* Ge1 Mn1 O6 Te1 [P-31c, no. 163], absolute temperature 600 K: r²SCAN+U lattice thermal conductivity along the a axis 6.0 W m-1 K-1, κL along b 6.0 W m-1 K-1, κL along c 2.8 W m-1 K-1
* Cu1 Ga1 S1 Te1 [I2_12_12_1, no. 24], absolute temperature 600 K: r2SCAN κL 2.5 W m-1 K-1, lattice thermal conductivity κ_pure of isotopically pure material 2.5 W m-1 K-1, lattice contribution to the thermal conductivity with 100 nm grains 1.6 W m-1 K-1, thermal diffusivity α (lattice only) 1.4 mm²/s, isochoric volumetric heat capacity 1.79 MJ/(m³ K), heat-capacity-weighted anharmonic phonon linewidth as a percentage of frequency 7.3
* O7 Se1 Te2 [Pmn2_1, no. 31], absolute temperature 300 K: r²SCAN+rVV10 κL 1.6 W m-1 K-1, lattice thermal conductivity κ_pure of isotopically pure material 1.6 W m-1 K-1, lattice contribution to the thermal conductivity with 100 nm grains 1.3 W m-1 K-1, thermal diffusivity α (lattice only) 0.78 mm²/s, isochoric volumetric heat capacity 2.07 MJ/(m³ K), heat-capacity-weighted anharmonic phonon linewidth as a percentage of frequency 2.8
* Hf3 N2 O3 [Cm, no. 8], absolute temperature 300 K: r2SCAN lattice thermal conductivity along the a axis 11 W m-1 K-1, κL along b 16 W m-1 K-1, κL along c 17 W m-1 K-1
* Ag1 Cu1 In2 Te4 [I-4, no. 82], absolute temperature 300 K: r²SCAN+rVV10 lattice thermal conductivity along the a axis 3.1 W m-1 K-1, κL along b 3.1 W m-1 K-1, κL along c 2.9 W m-1 K-1
* Ir1 O4 Ta1 [I4_1md, no. 109], absolute temperature 300 K: r2SCAN lattice thermal conductivity along the a axis 14 W m-1 K-1, κL along b 14 W m-1 K-1, κL along c 12 W m-1 K-1
* Ca1 Se6 Sr5 [C2/m, no. 12], absolute temperature 300 K: r²SCAN+rVV10 κL 8.7 W m-1 K-1, lattice thermal conductivity κ_pure of isotopically pure material 9.0 W m-1 K-1, lattice contribution to the thermal conductivity with 100 nm grains 5.6 W m-1 K-1, thermal diffusivity α (lattice only) 6.4 mm²/s, isochoric volumetric heat capacity 1.35 MJ/(m³ K), heat-capacity-weighted anharmonic phonon linewidth as a percentage of frequency 0.74
* O6 Se1 Sr1 V1 [P-31c, no. 163], absolute temperature 600 K: r2SCAN κL 2.5 W m-1 K-1, lattice thermal conductivity κ_pure of isotopically pure material 2.5 W m-1 K-1, lattice contribution to the thermal conductivity with 100 nm grains 2.2 W m-1 K-1, thermal diffusivity α (lattice only) 0.85 mm²/s, isochoric volumetric heat capacity 2.97 MJ/(m³ K), heat-capacity-weighted anharmonic phonon linewidth as a percentage of frequency 7.5